Calculated properties

We ran r2SCAN meta-GGA on LaZrN2 (space group R-3m, No. 166) (on the lattice of YZrN2) and found that its resistivity from phonons at 300 K (in the basal plane) is 14.36 μΩ cm, its resistivity from phonons at 300 K (along c) is 12.53 μΩ cm, its electron-phonon coupling constant λ is 0.441 and its electrons' mean free path at 300 K is 9.775 nm.
We ran r2SCAN meta-GGA on RhPd (space group P4/mmm, No. 123) and found that its resistivity from phonons at 300 K (in the basal plane) is 8.549 μΩ cm, its resistivity from phonons at 300 K (along c) is 8.139 μΩ cm, its electron-phonon coupling constant λ is 0.418 and its electrons' mean free path at 300 K is 5.795 nm.
We ran DFT (PBEsol) on ordered Hf0.5Zr0.5Ge (space group R-3m, No. 166) (on the lattice of HfTiGe2) and found that its resistivity from phonons at 300 K (in the basal plane) is 32.44 μΩ cm, its resistivity from phonons at 300 K (along c) is 24.69 μΩ cm, its electron-phonon coupling constant λ is 0.224 and its electrons' mean free path at 300 K is 12.52 nm.
We ran r2SCAN meta-GGA on Zr2AuGa (space group P4/mmm, No. 123) and found that its resistivity from phonons at 300 K (in the basal plane) is 28.13 μΩ cm, its resistivity from phonons at 300 K (along c) is 59.71 μΩ cm, its electron-phonon coupling constant λ is 0.722 and its electrons' mean free path at 300 K is 4.067 nm.
When CaPd2Sb (space group R-3m, No. 166) is calculated with r2SCAN meta-GGA, the resistivity from phonons at 300 K (in the basal plane) is 19.23 μΩ cm, the resistivity from phonons at 300 K (along c) is 109.8 μΩ cm, the electron-phonon coupling constant λ is 0.585 and the electrons' mean free path at 300 K is 5.509 nm.
In the lab, Ni2P (P-62m) shows a resistivity of 32 μΩ cm (293 K). When hexagonal Ni2P is calculated with DFT (PBEsol), the resistivity from phonons at 300 K (in the basal plane) is 37.13 μΩ cm, the resistivity from phonons at 300 K (along c) is 37.13 μΩ cm, the electron-phonon coupling constant λ is 0.432 and the electrons' mean free path at 300 K is 3.747 nm.
When Au5Ag (space group P-6m2) is calculated with DFT (PBEsol), the resistivity from phonons at 300 K (in the basal plane) is 2.731 μΩ cm, the resistivity from phonons at 300 K (along c) is 4.008 μΩ cm, the electron-phonon coupling constant λ is 0.200 and the electrons' mean free path at 300 K is 29.82 nm.
We ran r2SCAN meta-GGA on Ru4Zn2SnGe (space group P4/mmm, No. 123) and found that its resistivity from phonons at 300 K (in the basal plane) is 15.83 μΩ cm, its resistivity from phonons at 300 K (along c) is 18.14 μΩ cm, its electron-phonon coupling constant λ is 0.452 and its electrons' mean free path at 300 K is 4.587 nm.